DFT results

Q: What does r2SCAN+rVV10 give for WMoTe3Se (P3m1)?
A: The minimum Mo–Se interatomic distance is 2.57 Å, the minimum Mo–Te interatomic distance is 2.71 Å and the minimum W–Te interatomic distance is 2.71 Å.

Q: What does r2SCAN give for Ba2Sr6PdAu (Fm-3m)?
A: The minimum Sr–Pd interatomic distance is 3.06 Å, the minimum Sr–Au interatomic distance is 3.14 Å and the minimum Ba–Sr interatomic distance is 4.39 Å.

Q: What does r2SCAN give for Ba7BrClF12 (P-6)?
A: The minimum Ba–F interatomic distance is 2.55 Å, the minimum Ba–Cl interatomic distance is 3.33 Å and the minimum Ba–Br interatomic distance is 3.41 Å.

Task: estimate the r2SCAN+rVV10 result for Gd5CoSb2 (Pnma).
Answer: minimum Gd–Co interatomic distance 2.68 Å and minimum Gd–Sb interatomic distance 3.15 Å

Task: estimate the r2SCAN result for GaP2O6F (C2/c).
Answer: minimum P–O interatomic distance 1.48 Å, minimum Ga–O interatomic distance 1.90 Å and minimum Ga–F interatomic distance 2.10 Å

Q: What does r2SCAN give for LiYCu2As2 (P-3m1)?
A: The minimum Cu–As interatomic distance is 2.42 Å, the minimum Li–Cu interatomic distance is 2.62 Å and the minimum Y–As interatomic distance is 2.95 Å.

Task: estimate the r2SCAN+rVV10 result for K4HoAc3S8 (R-3m).
Answer: minimum Ho–S interatomic distance 2.80 Å, minimum Ac–S interatomic distance 2.97 Å and minimum K–S interatomic distance 3.21 Å

Q: What does r2SCAN give for LiBaGdO3 (Cmcm)?
A: The minimum Li–O interatomic distance is 1.89 Å, the minimum Gd–O interatomic distance is 2.31 Å and the minimum Ba–O interatomic distance is 2.76 Å.